Simulation summary

Si(100)-(2×1) with a monolayer of hydrogen (one H on every dimerized Si), reaction Si-H* + Al(acac)3 → Si-Al(acac)2* + Hacac (ligand exchange on a hydrogen-ended surface), simulation cell of area 1.18 nm² by r2SCAN+rVV10 (remark: crowded by its periodic images) → TS bond length of the new H-O bond 1.04 Å, TS bond length of the new Al-Si bond 3.21 Å, TS bond length of the scissile Si-H bond 2.18 Å, transition-state Al-O bond length, shorter of the two bonds broken 1.98 Å, interatomic Al-O distance at the TS for the longer of two bonds that break 3.62 Å
hydroxylated rutile SnO2(110) with 4.7 terminal and 4.7 bridging OH groups per nm², reaction OH* + AcOH → OAc* + H2O (surface group's replacement), surface supercell of 1.29 nm² by r2SCAN+rVV10 (remark: sensitive to the slab's thickness) → transition-state interatomic distance of the H–O bond made in the reaction 1.16 Å, transition-state interatomic distance of the Sn–O bond made in the reaction 2.42 Å, TS bond length of the O–H bond that is cleaved 1.25 Å, TS bond length of the Sn–O bond that is cleaved 2.30 Å, lower bound on ν‡ (imaginary mode, absolute value) 274 cm^-1
hydroxylated (-111) surface of monoclinic HfO2, bearing 2.3 terminal and 2.3 bridging OH groups per square nanometre, reaction O-H* + Sb(OEt)3 → O-Sb(OEt)2* + EtOH (first ligand exchange), surface supercell of 1.31 nm² by r2SCAN+rVV10 (remark: crowded by its periodic images; other bonds change too; the saddle may be that of another motion) → transition-state interatomic distance of the H–O bond made in the reaction 0.97 Å, transition-state interatomic distance of the Sb–O bond made in the reaction 1.95 Å, TS bond length of the O–H bond that is cleaved 2.50 Å, TS bond length of the Sb–O bond that is cleaved 2.40 Å, lower bound on ν‡ (imaginary mode, absolute value) 473 cm^-1